Calculated properties

compound  space group  method  remark  result
Y2FeAl3  R-3m  DFT (r2SCAN)  -  largest atomic moment 2.82 μB; magnetisation 0.26 T; size of the spin polarisation at Fermi level 3 %; lead of parallel spins over the best other order 4 meV per magnetic atom
tetragonal TmAgS2  #109  HSE06+D3  4f levels left out  computed least direct gap 3.39 eV; computed band gap with spin-orbit coupling 1.91 eV
monoclinic Cs2Sr3Br8  #12  r2SCAN+rVV10  -  density 3.36 g/cm³; energy above competing phases 68 meV/atom; cohesive energy 3.74 eV/atom
S  R-3  derived from diffusion Monte Carlo on cohesion (with LDA's fixed nodes) and from the RPA on formation and cohesion (on r2SCAN's orbitals)  -  shortfall of the RPA's cohesive energy 0.11 eV per atom
(11-21) hexagonal Ni5In surface  #191  DFT (r2SCAN)  -  work function 4.6 eV
tetragonal Hf3GeO8  #121  hybrid DFT (HSE06)  -  bulk modulus in HSE06 228 GPa; shear modulus in HSE06 50 GPa; Young's modulus in HSE06 140 GPa
okayamalite (Ca2SiB2O7)  -  diffusion Monte Carlo on cohesion (with LDA's fixed nodes)  -  cohesive energy by diffusion Monte Carlo 6.46 eV per atom
rhombohedral Cs2LiScCl6  #166  DFT (r2SCAN)  -  magnetic moment 0.0 μB/atom
monoclinic ZnWO4  #13  hybrid DFT (HSE06)  -  computed band gap 4.4 eV
monoclinic NaV2O4  #15  r2SCAN+U  the magnetic order is undecided  magnetic moment 0.4 μB/atom
orthorhombic Mn2Ni  #62  r2SCAN+DMFT at 600 K with a fixed double counting, paramagnetic  -  paramagnet's gap by DMFT 0.0 eV; largest instantaneous local moment along one axis by DMFT 3.57 μB; paramagnet's largest lasting local moment along one axis by DMFT 3.36 μB
rhombohedral LiGeCl3  #161  r2SCAN+rVV10  -  formation energy -1.4 eV/atom